PET-OMat-S (machine-learned potential) run on ordered K₀.₅Na₀.₅GaSi (P4mm) finished: shear modulus (Hill average) = 12.15 GPa, Young's modulus (Hill average) = 31.63 GPa, elastic constant C11 = 48.34 GPa, elastic constant C12 = 27.42 GPa, elastic constant C13 = 16.38 GPa, elastic constant C33 = 32.58 GPa
HSEsol run on ordered MgMnS₁.₅Te₀.₅ (Pm) finished: theoretical band gap = 1.77 eV
hybrid DFT (HSE06) run on Cr6N (P-31m) finished: formation energy = 1.04 eV per atom
optB86b-vdW run on Co₂PdPt (P4/mmm) finished: density of states within about 0.4 eV of the Fermi level = 1.232 states/eV per atom, spin polarisation near the Fermi level = -64.00 %, largest spin moment on one atom = 1.846 μB
hybrid DFT (HSE06) run on Ga2S2Te (Cc), +1.5% uniaxial strain along [100] (remark: without LO-TO splitting) finished: highest zone-center phonon = 391 cm⁻¹
DFT-LDA run on Ca₃GaO (Pm3̄m), (001) biaxial strain, ε = +0.8% finished: density of states within about 0.2 eV of the Fermi level = 0.775 states/eV per atom
DFT (r2SCAN) run on YCuAg₃Zn₂ (Fmm2) finished: formation energy = -0.18 eV per atom
DFT-LDA run on PbO₂ (Pnnm), external pressure of 4.5 GPa finished: theoretical band gap = 0.18 eV; vs experiment: PbO2 (β, P42/mnm) at ambient pressure: optical gap = 1.7 eV